Calculated properties

1. TiNbV [P4/nmm], (110) face, film thickness 6.7 Å: r²SCAN+rVV10 work function 4.7 eV
2. nickel monoboride [Cmcm]: DFT (r2SCAN) density of states within about 0.4 eV of the Fermi level 0.292 states/eV per atom
3. Sr5Cu3 [Fmmm], Mn at the Cu position (Mn_Cu) (8-fold site), substituted fraction x = 1/12: DFT (PBEsol) density of states within about 0.4 eV of the Fermi level 0.749 states/eV per atom, spin polarisation near the Fermi level -10.28 %, net spin moment of the cell 3.709 μB, largest spin moment on one atom 4.279 μB
4. Y4Po3Te [Pm-3m]: DFT (r2SCAN) (remark: doubtful: the cell and its end members may not have kept one structure) energy of mixing from YPo and YTe in the Fm-3m structure 7.374 meV/atom